[DFT (r2SCAN)] La2IrPd3Ge4 in P4mm: average Bader charge of La = 1.62 e, average Bader charge of Ir = -1.26 e, average Bader charge of Pd = -0.70 e, average Bader charge of Ge = 0.03 e
[r2SCAN+U] Zn₃Fe₃(AsO₄)₄ in P2₁/c: average Bader charge of Zn = 1.42 e, average Bader charge of Fe = 1.51 e, average Bader charge of As = 2.83 e, average Bader charge of O = -1.26 e
[r2SCAN+rVV10] C16H10ClNO2 in P-1: average Bader charge of C = 0.19 e, average Bader charge of H = 0.08 e, average Bader charge of O = -1.19 e, average Bader charge of N = -1.30 e, average Bader charge of Cl = -0.23 e
[DFT (r2SCAN)] Ca₆N₃Se in P2₁/m: average Bader charge of Ca = 1.36 e, average Bader charge of N = -2.06 e, average Bader charge of Se = -1.55 e
[DFT (r2SCAN)] Ce₂BeSiC in P2₁/m: average Bader charge of Ce = 1.55 e, average Bader charge of Be = 1.38 e, average Bader charge of Si = -2.23 e, average Bader charge of C = -2.25 e
[DFT (r2SCAN)] LaNi₃CuAl in P-6m2: average Bader charge of La = 1.42 e, average Bader charge of Ni = -0.85 e, average Bader charge of Cu = -0.29 e, average Bader charge of Al = 1.44 e
[r2SCAN+rVV10] Li₂Ba₂USe₅ in C2/m: average Bader charge of Li = 0.88 e, average Bader charge of Ba = 1.46 e, average Bader charge of U = 1.96 e, average Bader charge of Se = -1.33 e
[DFT (r2SCAN)] CeVO₄Cl in C2/m: average Bader charge of Ce = 2.45 e, average Bader charge of V = 2.29 e, average Bader charge of O = -1.04 e, average Bader charge of Cl = -0.60 e